First-principles data

According to r²SCAN+rVV10, Br3ClCs2Hg in Immm, orthorhombic has an electron density of states mass of 0.56 m_e, an effective density of conduction states at 300 K of 1e+19 per cm³, a distance to the next conduction band of 3.27 eV, a hole mass of 0.66 m_e, a hole density of states mass of 1.6 m_e and an effective density of valence states at 300 K of 5.3e+19 per cm³.